Within vdW-DF2, Na2AlScTeSe3 (C2/m) (remark: doubtful: it includes the strain energy of another functional's geometry) is found to have a formation energy referenced to the P2/m phases of Na₂AlScTe₄ and Na₂AlScSe₄ of 23.52 meV/atom.